Al₃Ru₂ (I4/mmm, no. 139), stoichiometric composition
functional: RPBE + transition-state theory with r2SCAN vibrations
remark: the same calculation in r2SCAN missed its lab check on diffusion in compounds; uses lower magnetic states in which it wasn't relaxed; a lower path may exist
Arrhenius activation energy of the basal-plane mass-transport diffusion coefficient of Ru (not the tracer coefficient) at 300 °C: 4.20 eV
base-10 logarithm of the in-plane (basal) diffusion coefficient of Ru for net transport rather than tracer motion, in cm²/s, at 100 °C: -57.4
base-10 logarithm of the in-plane (basal) diffusion coefficient of Ru for net transport rather than tracer motion, in cm²/s, at 300 °C: -37.6
base-10 logarithm of the in-plane (basal) diffusion coefficient of Ru for net transport rather than tracer motion, in cm²/s, at 400 °C: -32.1

RuAl (ruthenium aluminide) (Pm3̄m, no. 221), Ru-rich by 0.2 at.%
functional: RPBE + transition-state theory with r2SCAN vibrations
remark: the same calculation in r2SCAN missed its lab check on diffusion in compounds; uses lower magnetic states in which it wasn't relaxed; a lower path may exist
Ea of the net-transport (non-tracer) diffusivity of Ru at 300 °C: 3.90 eV
log10 D_Ru (cm²/s) at 100 °C, net transport, not tracer: -52.6
log10 D_Ru (cm²/s) at 300 °C, net transport, not tracer: -34.2
log10 D_Ru (cm²/s) at 400 °C, net transport, not tracer: -29.1